DFT results

r²SCAN predicts that a neutral chromium vacancy (V_Cr) in CrCoSi [#62] (Cr-rich chemical potentials) has an unrelaxed formation energy E_f of 2.83 eV. r2SCAN+rVV10 predicts that the (2 0 -1) surface of monoclinic GaTe (top layer Te, then Te and Te, from the bulk band edges) has an ionisation energy of 4.93 eV. Measurements on GaTe (C2/m) find an ionisation energy of 4.95 eV. r2SCAN+rVV10 with HSE06 band edges predicts that terbium substituting for antimony (Tb_Sb) in chalcostibite CuSbS2 (in the growth environment that most promotes this defect) has a formation energy at the VBM for charge state 0 of 0.96 eV. r²SCAN predicts that the (1 0 0) surface of double perovskite Ba2ScNbO6 (top layer ScNbO4, then Ba2O2, from the bulk band edges) has an electron affinity of 2.99 eV. r2SCAN+rVV10 with HSE06 band edges predicts that indium substituting for cadmium (In_Cd) in Cd2ZnTe2Se [#36] (remark: further charges may be stable) has an unpaired-electron count n_unp at a net charge of +1 of 0.00 and an unpaired-electron count n_unp at a net charge of 0 of 1. HSE gives the (1 0 1) surface of CuGaSeS [#24] (top layer Cu, then S, from the bulk band edges) an ionisation energy of 5.73 eV. r2SCAN+rVV10 gives the (1 0 0) surface of C20H26O16Zn2 [#2] (top layer Zn, then O, from the bulk band edges) an ionisation energy of 6.38 eV. r2SCAN+rVV10 predicts that a chemically disordered alloy of Y4.5Zr1.5FeSb2 [#189] has a formation enthalpy of -0.58 eV/atom.